Calculated properties

When Fm-3m YN(100) on R-3m Bi2Se3(0001) is calculated with r2SCAN+rVV10, the work per unit area to separate the interface into two free surfaces is 0.58 J m-2, the minimum interfacial distance is 3.06 Å and the interfacial dipole energy is -0.98 eV.